Computed values

K₂Sb₄S₇ [C2/c] by r2SCAN+rVV10 => theoretical density 3.75 g/cm³, E_compound − E_competing phases -5 meV/atom, cohesion energy 3.33 eV atom⁻¹
ZnCoTe₃O₈ [C2] by r2SCAN+U => volume per atom 14.7 Å^3/atom
FeRh3Al4 [P4/mmm], (110) surface by r²SCAN => surface energy σ 2.09 J m⁻²
Ti₃Nb₂Mo(013) surface [P2₁/m] by r²SCAN => surface energy σ 2.22 J m⁻²
Sr₂Pd₃Bi₅(121) surface [Ibam] by r2SCAN+rVV10 => E_vac − E_F 3.19 eV
Zr8C2N3 [C2/m] by r²SCAN => Drude plasma frequency calculated with r2SCAN 2.80 eV, r2SCAN resistivity of a square wire of width 8 nm at 300 K 75.4 μΩ cm, Ziman resistivity ρ_e-ph at T = 77 K (r²SCAN) 7.07 μΩ cm, Drude mean free time of electrons at 300 K from the r2SCAN functional 9.6 fs, temperature coefficient of resistivity (TCR) due to electron-phonon scattering at 300 K 0.412 % per K, ratio of the largest to the smallest principal resistivity calculated with r2SCAN 1.32
Co3Pt7 [C2/m] by r²SCAN => theoretical density 17.98 g/cm³, E_compound − E_competing phases 24 meV/atom, cohesion energy 5.52 eV atom⁻¹, density of states at the Fermi level 0.84 per eV per atom
AgSbTeO₆ [P3̄1c] by HSE => computed bandgap energy 1.92 eV